Simulation summary

r²SCAN+rVV10 predicts that the reaction Si-H + NH3 → Si-NH2 + H2 of one molecule with one Si-H bond in silicon-rich amorphous SiN:H network in which H makes up 13% of the atoms (Si$_{52}$N$_{56}$H$_{16}$ cell) (at one 1.49 Å bond picked as typical, with the attacked Si bonded to 1 H, 2 N and 1 Si, and the leaving H to 1 Si) (remark: the glass is a bond-switching model) has a zero-point shift in the energy of the molecular precursor state at the bond (free gas and empty glass as reference) of 0.15 eV and a ZPE correction to the reaction energy (relative to the free gas and the empty glass, by-product removed to the gas phase) of -0.15 eV.

RPBE on rescaled r²SCAN geometries predicts that a suspended (101)-oriented film, 1.19 nm in thickness, of tetragonal moly disilicide (MoSi$_2$) [I4/mmm] (12 atomic layers, both faces Si-terminated and cut 0.99 Å above the next Mo layer, with 7.4 Cl atoms/nm² adsorbed in an ordered layer on the top face) has a density of states at the Fermi energy per conductor atom of 0.252 states/(eV atom).

r²SCAN+rVV10 gives an O atom (in C5CrO5; bonded to C; O-C 1.14 Å; one of 2 alike) of the adsorbed product of the step Cr(CO)6 → Cr(CO)5* + CO on hydroxylated m-HfO$_2$($\bar{1}$11) slab with 2.3 singly coordinated and 2.3 bridge-bonded OH groups per nm² of surface (coverage 0.76 per nm²) (remark: the product may have lower forms) a vertical offset Δz from the highest non-H atom of the pre-adsorption surface of 2.9 Å.

r²SCAN+rVV10//rev-vdW-DF2 predicts that the reaction dmap* → CH3N(CH3)CH2C(CH3)O* + H* on Al/Ni-terminated NiAl(110) precovered with 2.4 dmap per nm² (1.64 nm² cell, dmap: 1-dimethylamino-2-propoxide) (remark: the same calculation in rev-vdW-DF2 missed its lab check on clean surfaces' barriers; the layer has a lower arrangement that the search missed; the layer rearranges into a higher form than its reference, and a lower one may exist; it binds differently on the clean surface; the clean surface's cell may differ in width) has a transition-state destabilization relative to the clean surface, both energies referenced to the gas (positive = less stable) of 1.19 eV.